Relaxed structures from a DFT study of these cases:
- a 2-atom Mg cluster on TiN(111), with a full layer of F in the places of the next N
- a single Mg adatom on TiN(111), with a full layer of F in the places of the next N
- a 3-atom Mg cluster on TiN(111), with a full layer of F in the places of the next N
- a 4-atom Mg cluster on TiN(111), with a full layer of F in the places of the next N

They can include metastable forms and reference structures, such as a clean host or a free molecule. Learned potentials proposed many of the starting structures, and made any amorphous part.

A slab (F12Mg4N36O12Ti48), relaxed in PBEsol with the first 48 atoms held:
112
Lattice="10.3475 0 0 -5.1737 8.9612 0 0 0 27.9" pbc="T T F"
O 1.725 0 2
O 6.898 0 2
O -0.862 1.494 2
O 4.311 1.494 2
O 1.725 2.987 2
O 6.898 2.987 2
O -0.862 4.481 2
O 4.311 4.481 2
O -3.449 5.974 2
O 1.725 5.974 2
O -0.862 7.468 2
O 4.311 7.468 2
Ti 3.449 0 2.95
Ti 8.623 0 2.95
Ti 0.862 1.494 2.95
Ti 6.036 1.494 2.95
Ti -1.725 2.987 2.95
Ti 3.449 2.987 2.95
Ti 0.862 4.481 2.95
Ti 6.036 4.481 2.95
Ti -1.725 5.974 2.95
Ti 3.449 5.974 2.95
Ti -4.312 7.468 2.95
Ti 0.862 7.468 2.95
N 0 0 4.17
N 5.174 0 4.17
N 2.587 1.494 4.17
N 7.761 1.494 4.17
N 0 2.987 4.17
N 5.174 2.987 4.17
N -2.587 4.481 4.17
N 2.587 4.481 4.17
N 0 5.974 4.17
N 5.174 5.974 4.17
N -2.587 7.468 4.17
N 2.587 7.468 4.17
Ti 1.725 0 5.389
Ti 6.898 0 5.389
Ti -0.862 1.494 5.389
Ti 4.311 1.494 5.389
Ti 1.725 2.987 5.389
Ti 6.898 2.987 5.389
Ti -0.862 4.481 5.389
Ti 4.311 4.481 5.389
Ti -3.449 5.974 5.389
Ti 1.725 5.974 5.389
Ti -0.862 7.468 5.389
Ti 4.311 7.468 5.389
N 3.447 0 6.615
N 8.62 0.003 6.613
N 0.863 1.494 6.621
N 6.037 1.496 6.615
N 3.449 2.988 6.614
N 8.621 2.986 6.613
N 0.867 4.48 6.612
N 6.036 4.48 6.621
N -1.726 5.978 6.613
N 3.448 5.97 6.612
N -4.309 7.469 6.613
N 0.862 7.469 6.618
Ti 10.341 0 7.848
Ti 2.592 1.496 7.849
Ti 7.76 1.497 7.845
Ti -0.006 2.994 7.84
Ti 5.169 2.984 7.848
Ti -2.584 4.486 7.848
Ti 2.592 4.472 7.848
Ti -0.002 5.968 7.837
Ti 5.172 5.984 7.84
Ti -2.59 7.471 7.844
Ti 2.593 7.466 7.837
Ti 5.17 0.007 7.851
N 4.309 1.498 8.995
N -0.848 4.477 8.981
N 4.308 7.453 8.981
N 6.901 0.016 9.079
N 9.468 1.489 9.084
N 1.728 3.004 9.079
N 6.917 2.989 9.095
N 4.295 4.486 9.078
N -3.436 5.987 9.085
N 1.734 5.958 9.08
N -0.877 7.474 9.078
N -3.46 8.946 9.095
Ti 3.474 0.071 10.128
Ti 0.868 1.513 10.126
Ti 5.962 1.508 10.128
Ti 3.477 2.94 10.144
Ti -1.664 3.04 10.13
Ti 0.828 4.492 10.133
Ti 6.016 4.485 10.126
Ti -1.667 5.918 10.099
Ti 3.456 6.009 10.133
Ti 5.961 7.442 10.13
Ti 0.858 7.475 10.117
Ti 3.469 8.884 10.099
F 2.557 1.492 11.442
F 7.815 1.495 11.444
F 5.191 3.012 11.442
F 2.581 4.491 11.374
F -2.615 7.422 11.444
F 0.007 8.95 11.447
F -0.032 0.054 11.536
F -2.617 4.535 11.536
F 0.001 6.006 11.54
F 2.559 7.483 11.539
F -0.177 2.69 11.709
F 5.52 5.979 11.71
Mg 9.309 1.258 13.014
Mg -3.157 6.009 13.014
Mg -0.339 6.589 13.747
Mg 2.224 8.069 13.749

A slab (F12Mg4N36O12Ti48), relaxed in RPBE with the first 48 atoms held:
112
Lattice="10.3475 0 0 -5.1737 8.9612 0 0 0 27.9" pbc="T T F"
O 1.725 0 2
O 6.898 0 2
O -0.862 1.494 2
O 4.311 1.494 2
O 1.725 2.987 2
O 6.898 2.987 2
O -0.862 4.481 2
O 4.311 4.481 2
O -3.449 5.974 2
O 1.725 5.974 2
O -0.862 7.468 2
O 4.311 7.468 2
Ti 3.449 0 2.95
Ti 8.623 0 2.95
Ti 0.862 1.494 2.95
Ti 6.036 1.494 2.95
Ti -1.725 2.987 2.95
Ti 3.449 2.987 2.95
Ti 0.862 4.481 2.95
Ti 6.036 4.481 2.95
Ti -1.725 5.974 2.95
Ti 3.449 5.974 2.95
Ti -4.312 7.468 2.95
Ti 0.862 7.468 2.95
N 0 0 4.17
N 5.174 0 4.17
N 2.587 1.494 4.17
N 7.761 1.494 4.17
N 0 2.987 4.17
N 5.174 2.987 4.17
N -2.587 4.481 4.17
N 2.587 4.481 4.17
N 0 5.974 4.17
N 5.174 5.974 4.17
N -2.587 7.468 4.17
N 2.587 7.468 4.17
Ti 1.725 0 5.389
Ti 6.898 0 5.389
Ti -0.862 1.494 5.389
Ti 4.311 1.494 5.389
Ti 1.725 2.987 5.389
Ti 6.898 2.987 5.389
Ti -0.862 4.481 5.389
Ti 4.311 4.481 5.389
Ti -3.449 5.974 5.389
Ti 1.725 5.974 5.389
Ti -0.862 7.468 5.389
Ti 4.311 7.468 5.389
N 3.447 0.003 6.659
N 0.866 1.494 6.659
N 6.036 1.493 6.67
N -1.727 2.991 6.659
N 3.448 2.984 6.659
N 0.863 4.481 6.67
N 6.04 4.481 6.659
N -1.727 5.971 6.659
N 3.447 5.977 6.659
N -4.312 7.469 6.67
N 0.866 7.468 6.659
N 3.447 8.959 6.659
Ti -0.006 0.01 7.915
Ti 2.587 1.494 7.925
Ti 7.773 1.494 7.91
Ti -0.007 2.977 7.91
Ti 5.168 2.998 7.91
Ti -2.587 4.481 7.935
Ti 2.598 4.481 7.915
Ti -0.007 5.985 7.91
Ti 5.168 5.963 7.91
Ti -2.575 7.467 7.91
Ti 2.587 7.468 7.925
Ti -0.006 8.952 7.915
N -0.86 1.49 9.07
N 4.308 4.481 9.07
N -0.86 7.471 9.07
N 1.727 0.022 9.197
N 4.292 1.485 9.196
N 1.742 2.974 9.197
N 6.908 3.004 9.2
N -0.882 4.481 9.2
N -3.439 5.958 9.2
N 1.742 5.987 9.197
N 4.291 7.477 9.196
N 1.727 8.94 9.196
Ti 6.031 1.484 10.245
Ti 0.873 4.481 10.245
Ti -4.317 7.477 10.245
Ti 8.665 0.075 10.292
Ti 0.776 1.495 10.292
Ti -1.68 2.909 10.285
Ti 3.493 3.061 10.292
Ti 5.946 4.481 10.285
Ti 3.493 5.901 10.293
Ti -1.679 6.052 10.285
Ti 0.776 7.467 10.293
Ti -1.682 8.887 10.292
F 2.587 1.494 11.532
F 2.587 7.468 11.532
F -2.587 4.481 11.551
F 5.198 0.042 11.675
F 2.539 4.481 11.675
F -5.149 8.92 11.675
F 7.638 1.558 11.829
F 5.29 2.913 11.829
F 0.006 3.126 11.829
F 0.006 5.837 11.829
F 5.291 6.049 11.83
F -2.709 7.404 11.829
Mg 6.515 2.323 13.51
Mg -0.092 4.481 13.51
Mg -3.833 6.641 13.51
Mg -2.586 4.482 14.985

A slab (F12Mg4N36O12Ti48), relaxed in PBEsol with the first 48 atoms held:
112
Lattice="10.3475 0 0 -5.1737 8.9612 0 0 0 27.9" pbc="T T F"
O 1.725 0 2
O 6.898 0 2
O -0.862 1.494 2
O 4.311 1.494 2
O 1.725 2.987 2
O 6.898 2.987 2
O -0.862 4.481 2
O 4.311 4.481 2
O -3.449 5.974 2
O 1.725 5.974 2
O -0.862 7.468 2
O 4.311 7.468 2
Ti 3.449 0 2.95
Ti 8.623 0 2.95
Ti 0.862 1.494 2.95
Ti 6.036 1.494 2.95
Ti -1.725 2.987 2.95
Ti 3.449 2.987 2.95
Ti 0.862 4.481 2.95
Ti 6.036 4.481 2.95
Ti -1.725 5.974 2.95
Ti 3.449 5.974 2.95
Ti -4.312 7.468 2.95
Ti 0.862 7.468 2.95
N 0 0 4.17
N 5.174 0 4.17
N 2.587 1.494 4.17
N 7.761 1.494 4.17
N 0 2.987 4.17
N 5.174 2.987 4.17
N -2.587 4.481 4.17
N 2.587 4.481 4.17
N 0 5.974 4.17
N 5.174 5.974 4.17
N -2.587 7.468 4.17
N 2.587 7.468 4.17
Ti 1.725 0 5.389
Ti 6.898 0 5.389
Ti -0.862 1.494 5.389
Ti 4.311 1.494 5.389
Ti 1.725 2.987 5.389
Ti 6.898 2.987 5.389
Ti -0.862 4.481 5.389
Ti 4.311 4.481 5.389
Ti -3.449 5.974 5.389
Ti 1.725 5.974 5.389
Ti -0.862 7.468 5.389
Ti 4.311 7.468 5.389
N 3.447 0.002 6.613
N 0.865 1.495 6.613
N 6.035 1.493 6.622
N -1.726 2.989 6.614
N 3.449 2.985 6.613
N 0.864 4.481 6.622
N 6.038 4.481 6.614
N -1.726 5.973 6.614
N 3.449 5.977 6.613
N -4.312 7.469 6.622
N 0.865 7.467 6.613
N 3.447 8.96 6.613
Ti -0.008 0.014 7.844
Ti 2.587 1.494 7.845
Ti 7.774 1.495 7.842
Ti -0.007 2.977 7.842
Ti 5.168 2.999 7.842
Ti 2.603 4.481 7.844
Ti -0.007 5.985 7.842
Ti 5.168 5.963 7.842
Ti -2.574 7.467 7.842
Ti 2.587 7.468 7.845
Ti -0.008 8.948 7.844
Ti -2.587 4.481 7.851
N -0.86 1.49 8.991
N 4.308 4.481 8.991
N -0.86 7.471 8.991
N 1.73 0.022 9.081
N 4.29 1.488 9.081
N 1.741 2.972 9.081
N 6.906 3.001 9.086
N -0.878 4.481 9.086
N -3.441 5.96 9.086
N 1.741 5.99 9.081
N 4.29 7.474 9.081
N 1.73 8.939 9.081
Ti 8.658 0.05 10.143
Ti 0.802 1.488 10.143
Ti 6.026 1.477 10.089
Ti -1.692 2.931 10.128
Ti 3.475 3.043 10.143
Ti 0.882 4.481 10.089
Ti 5.971 4.481 10.128
Ti 3.475 5.919 10.143
Ti -1.692 6.03 10.128
Ti -4.321 7.485 10.089
Ti 0.802 7.474 10.143
Ti -1.689 8.912 10.143
F 2.587 1.494 11.359
F -2.587 4.481 11.39
F 2.587 7.468 11.359
F 5.2 0.045 11.467
F 2.535 4.481 11.467
F -5.147 8.916 11.467
F 7.642 1.558 11.591
F 5.289 2.917 11.591
F 0.004 3.122 11.591
F 0.004 5.84 11.591
F 5.289 6.045 11.591
F -2.705 7.404 11.591
Mg 6.538 2.362 13.206
Mg -0.138 4.481 13.207
Mg -3.81 6.602 13.207
Mg -2.586 4.482 14.643
